Calculated properties

Q: What does binary-encounter-Bethe (BEB) theory on Hartree-Fock orbitals with an ωB97M-V threshold give for gaseous SiH3(iPr) (name: isopropylsilane) (remark: not checked against measurements)?
A: The total electron-impact ionization cross section at 12 eV is 0.227 Å², the total electron-impact ionization cross section at 15 eV is 1.34 Å², the total electron-impact ionization cross section at 20 eV is 4.23 Å², the total electron-impact ionization cross section at 30 eV is 8.49 Å², the total electron-impact ionization cross section at 50 eV is 11.8 Å² and the total electron-impact ionization cross section at 70 eV is 12.4 Å².

Task: estimate the DD-RSH-CAM result for a Li interstitial defect (Li_i) in wurtzite zinc monoxide.
Answer: distance from the Li atom to its nearest neighbour, O (charge +1) 1.90 Å

Task: estimate the RPBE//rev-vdW-DF2 result for the reaction CH3CH(CH3)O* → CH3C(CH3)O* + H* on W(110).
Answer: activation barrier from the adsorbed reactant 0.98 eV

Q: What does scalar-relativistic r2SCAN give for a free pair of neutral potassium and mercury atoms (lowest-energy state found, μ > 0 for Hg(δ+) polarity)?
A: The dipole moment (1.3 Å apart) is -5.17 D, the dipole moment (1.4 Å apart) is -5.71 D, the dipole moment (1.5 Å apart) is -6.06 D, the dipole moment (1.6 Å apart) is -6.29 D, the dipole moment (1.8 Å apart) is -6.52 D and the dipole moment (2 Å apart) is -6.64 D.

Task: estimate the r2SCAN+rVV10 result for wurtzite Al0.67Sc0.33N with B on 4.17% of the cation sites (stress-free, one quasi-random Al30Sc16B2N48 cell).
Answer: volume per cation site 22.68 Å³, c/a ratio 1.507 and mean internal parameter u 0.3979

Task: estimate the scalar-relativistic r2SCAN result for a free pair of neutral cadmium and iridium atoms (lowest-lying state found, measured from the free-atom dissociation limit) (remark: not checked against measurements; lacks spin-orbit coupling, which matters here).
Answer: interaction energy (1.8 Å apart) 7.996 eV, interaction energy (2 Å apart) 2.355 eV, interaction energy (2.2 Å apart) -0.067 eV and interaction energy (2.4 Å apart) -0.983 eV

Q: What does RPBE//rev-vdW-DF2 give for the surface step HBr* + O* → OH* + Br* over Si-terminated Mo5Si3(110)?
A: The activation barrier from the separately adsorbed reactants is 0.09 eV.

Task: estimate the r2SCAN+rVV10 result for rutile-phase TiO2 with 2 substitutional Sn on the Ti sublattice per 8-formula-unit supercell (single SQS, zero stress, space group P1, ideal rutile axes with a ≤ b) (remark: not checked against measurements; functionals disagree on how polar it is; undoped rutile TiO2 comes out much too soft; includes local shifts around the defects).
Answer: mean polar displacement of Ti along a 0.005 Å, mean polar displacement of Ti along b 0.047 Å and mean polar displacement of Ti along c 0.009 Å